Compound; Space group; Case; Method; Density of states within about 0.2 eV of the Fermi level [states/eV per atom]
orthorhombic NiSbAs(010) slab; No. 31; d_slab = 9.8 Å; r2SCAN meta-GGA; 0.275